Computed values

reaction Cu(P(CH3)3)(Cp)* → Cu(P(CH3)3)* + (Cp)* on Al-terminated θ-CuAl2(001) precovered with 6.6 CH3 per nm², lateral cell area: 1.83 nm²
functional: harmonic transition-state theory on optB88-vdW//rev-vdW-DF2
remark: the same calculation in rev-vdW-DF2 missed its lab check on clean surfaces' barriers; the saddle has no imaginary mode on a rigid slab; the surface itself rearranges; the layer rearranges into a higher form than its reference, and a lower one may exist; may be too fast, as any rise to the separated fragments isn't counted
log10 of the unblocked reaction probability per gas-surface encounter at 300 °C (no blocking by the layer): -4.9

the reaction Mo((CH3)3CN)2(N(CH3)2)2* → Mo((CH3)3CN)2(N(CH3)2)* + N(CH3)2* on Mo(110) precovered with 2.3 (CH3)3CN per nm², 1.75 nm² cell
functional: harmonic transition-state theory on RPBE//rev-vdW-DF2
remark: may be too fast, as any rise to the separated fragments isn't counted
log10 of the unblocked reaction probability per gas-surface encounter at 300 °C (no blocking by the layer): -49.2

reaction Si2H6* → 2 SiH3* on Si-terminated tetragonal WSi2(112) precovered with 14.5 Si per nm², lateral cell area: 1.24 nm²
functional: harmonic transition-state theory on optB88-vdW//rev-vdW-DF2
remark: the same calculation in rev-vdW-DF2 missed its lab check on clean surfaces' barriers; the layer rearranges into a lower form than its reference; the search may have missed a lower arrangement of the layer
log10 of the probability of reaction per surface impingement from the gas at 300 °C: -7.7

reaction Rh(EtCp)(cod)* → Rh(cod)* + (EtCp)* on Rh(211) precovered with 7.9 NH per nm², 1.78 nm² cell, cod: 1,5-cyclooctadiene
functional: harmonic transition-state theory on rev-vdW-DF2
remark: this method missed its lab check on clean surfaces' barriers; any barrier to entering the layer is left out; only an estimate, as no saddle converged; may be too fast, as any rise to the separated fragments isn't counted
log10 of the unblocked reaction probability per gas-surface encounter at 300 °C (no blocking by the layer): -7.2

the reaction (CH3)2NNH2* → CH3N(CH2)NH2* + H* on Ir(111) precovered with 2.5 Me-amd per nm², 1.61 nm² cell, Me-amd: N,N'-dimethylacetamidinate
functional: harmonic transition-state theory on r2SCAN+rVV10//rev-vdW-DF2
remark: the same calculation in rev-vdW-DF2 missed its lab check on clean surfaces' barriers; any barrier to entering the layer is left out; may be too fast, as any rise to the separated fragments isn't counted
log10 of the unblocked reaction probability per gas-surface encounter at 300 °C (no blocking by the layer): -0.4

SiH3CH3* → SiH2CH3* + H* on O-precovered, Si-terminated Mo3Si(110) (17.0 O/nm²), lateral cell area: 1.35 nm²
functional: harmonic transition-state theory on optB88-vdW//rev-vdW-DF2
remark: the same calculation in rev-vdW-DF2 missed its lab check on clean surfaces' barriers; the layer has a lower arrangement that the search missed; the surface itself rearranges; counts from the reactant's rearranged layer; the top may be too high, as its layer is in a higher form than the reactant's; the search may have missed a lower arrangement of the layer; may include a further rebuilding of the surface
log10 of the unblocked reaction probability per gas-surface encounter at 300 °C (no blocking by the layer): -5.1

the reaction Al(C2H5)3* → Al(C2H5)2* + C2H5* on Al-terminated Al3Ta(110) precovered with 17.9 Ta per nm², 1.4 nm² cell
functional: harmonic transition-state theory on optB88-vdW//rev-vdW-DF2
remark: the same calculation in rev-vdW-DF2 missed its lab check on clean surfaces' barriers; no saddle, as the path falls straight to the products; may be too fast, as any rise to the separated fragments isn't counted
log10 of the probability of reaction per surface impingement from the gas at 300 °C: 0.0

reaction Al(N(CH3)2)3* → Al(N(CH3)2)2* + N(CH3)2* on Al/Ni-terminated NiAl(110) precovered with 1.2 iPr-amd per nm², 1.64 nm² cell, iPr-amd: N,N'-diisopropylacetamidinate
functional: harmonic transition-state theory on optB88-vdW//rev-vdW-DF2
remark: the same calculation in rev-vdW-DF2 missed its lab check on clean surfaces' barriers; any barrier to entering the layer is left out; may be too fast, as any rise to the separated fragments isn't counted
log10 of the unblocked reaction probability per gas-surface encounter at 300 °C (no blocking by the layer): 0.0

the reaction Ni(CH2CHCH2)(Cp)* → Ni(CH2CHCH2)* + (Cp)* on Ni-terminated δ-Ni2Si(100) (axes b < a < c) precovered with 22.9 Ni per nm², 1.05 nm² cell
functional: harmonic transition-state theory on r2SCAN+rVV10//rev-vdW-DF2
remark: the same calculation in rev-vdW-DF2 missed its lab check on clean surfaces' barriers; may include the slab's own magnetism; the program warned about an electronic state; may be too fast, as any rise to the separated fragments isn't counted
log10 of the probability of reaction per surface impingement from the gas at 300 °C: 0.0

reaction Pt(CH3)2(CO)2* → Pt(CH2)(CH3)(CO)2* + H* on Si-terminated PtSi(011) (axes b < a < c) precovered with 2.5 H per nm², lateral cell area: 1.58 nm²
functional: harmonic transition-state theory on rev-vdW-DF2
remark: this method missed its lab check on clean surfaces' barriers; may be too fast, as any rise to the separated fragments isn't counted
log10 of the unblocked reaction probability per gas-surface encounter at 300 °C (no blocking by the layer): -4.5

the reaction Ru(Me-amd)2(CO)2* → Ru(Me-amd)(CO)2* + Me-amd* on Ru(0001) precovered with 5.0 CH3 per nm², 1.59 nm² cell, Me-amd: N,N'-dimethylacetamidinate
functional: harmonic transition-state theory on r2SCAN+rVV10//rev-vdW-DF2
remark: the same calculation in rev-vdW-DF2 missed its lab check on clean surfaces' barriers; any barrier to entering the layer is left out; DFT didn't follow the whole path; may be too fast, as any rise to the separated fragments isn't counted
log10 of the unblocked reaction probability per gas-surface encounter at 300 °C (no blocking by the layer): 0.0

the reaction Ti(CH3CH(CH3)O)4* → Ti(CH3CH(CH3)O)3* + CH3CH(CH3)O* on Si-terminated C54-TiSi2(111) precovered with 2.8 CH3CH(CH3)O per nm², 1.82 nm² cell
functional: harmonic transition-state theory on RPBE//rev-vdW-DF2
remark: the surface itself rearranges; the search may have missed a lower arrangement of the layer; may be too fast, as any rise to the separated fragments isn't counted
log10 of the unblocked reaction probability per gas-surface encounter at 300 °C (no blocking by the layer): -46.0

reaction Si2Cl6* → 2 SiCl3* on Ni/Si-terminated NiSi(111) precovered with 0.6 iPr-dad per nm², 1.54 nm² cell, iPr-dad: 1,4-diisopropyl-1,4-diazabutadiene
functional: harmonic transition-state theory on RPBE//rev-vdW-DF2
remark: only an estimate, as no saddle converged; may be too fast, as any rise to the separated fragments isn't counted
log10 of the unblocked reaction probability per gas-surface encounter at 300 °C (no blocking by the layer): -17.7

reaction Co(iPr-amd)2* → Co(CH3CH(CH2)NC(CH3)NCH(CH3)CH3)(iPr-amd)* + H* on Co/Si-terminated CoSi(100) precovered with 5.1 Cl per nm², 1.56 nm² cell, iPr-amd: N,N'-diisopropylacetamidinate
functional: harmonic transition-state theory on rev-vdW-DF2
remark: this method missed its lab check on clean surfaces' barriers; the surface itself rearranges; the layer rearranges into a higher form than its reference, and a lower one may exist; may be too fast, as any rise to the separated fragments isn't counted
log10 of the unblocked reaction probability per gas-surface encounter at 300 °C (no blocking by the layer): -8.8

surface reaction RhCl(CO)2* → Rh(CO)2* + Cl* over MnP-structured RhSi(011), Si-terminated, axes b < a < c, with a preadsorbed I density of 7.6 per nm², lateral cell area: 1.58 nm²
functional: harmonic transition-state theory on rev-vdW-DF2
remark: this method missed its lab check on clean surfaces' barriers; any barrier to entering the layer is left out; the saddle is mainly another motion than the bond's breaking; may be too fast, as any rise to the separated fragments isn't counted
log10 of the unblocked reaction probability per gas-surface encounter at 300 °C (no blocking by the layer): -4.1

SiH3–Cl bond-breaking step SiH3Cl* → SiH3* + Cl* on Si-terminated NbSi2(10-12) with 7.8 CH3O nm⁻² preadsorbed, lateral cell area: 1.53 nm²
functional: harmonic transition-state theory on r2SCAN+rVV10//rev-vdW-DF2
remark: the same calculation in rev-vdW-DF2 missed its lab check on clean surfaces' barriers; the saddle has no imaginary mode on a rigid slab; the surface itself rearranges; the layer rearranges into a higher form than its reference, and a lower one may exist; the barrier may be too low, as DFT didn't follow the whole path
log10 of the unblocked reaction probability per gas-surface encounter at 300 °C (no blocking by the layer): -19.3

the reaction H2* → 2 H* on Al-terminated γ-TiAl(110) precovered with 10.2 CH3 per nm², 1.37 nm² cell
functional: harmonic transition-state theory on r2SCAN+rVV10//rev-vdW-DF2
remark: the same calculation in rev-vdW-DF2 missed its lab check on clean surfaces' barriers; the layer has a lower arrangement that the search missed; the surface itself rearranges; counts from the reactant's rearranged layer; may include a further rebuilding of the surface; the slab's lower magnetic state isn't used
log10 of the unblocked reaction probability per gas-surface encounter at 300 °C (no blocking by the layer): -11.8

SiH2Cl2(ad) → SiH2Cl(ad) + Cl(ad) on RuSi(110) (CsCl prototype, Ru/Si-terminated) with Ru precoverage 16.5 nm⁻², lateral cell area: 0.97 nm²
functional: harmonic transition-state theory on optB88-vdW//rev-vdW-DF2
remark: the same calculation in rev-vdW-DF2 missed its lab check on clean surfaces' barriers; the surface itself rearranges; the program warned about an electronic state; a lower path, on which other bonds change too, may exist; the path may rise further; only an estimate, as no saddle converged
log10 of the probability of reaction per surface impingement from the gas at 300 °C: -0.9

the reaction Mo(CO)6* → Mo(CO)5* + CO* on Si-terminated tetragonal MoSi2(112) precovered with 4.8 H per nm², 1.65 nm² cell
functional: harmonic transition-state theory on optB88-vdW//rev-vdW-DF2
remark: the same calculation in rev-vdW-DF2 missed its lab check on clean surfaces' barriers; any barrier to entering the layer is left out; may be too fast, as any rise to the separated fragments isn't counted
log10 of the unblocked reaction probability per gas-surface encounter at 300 °C (no blocking by the layer): -6.7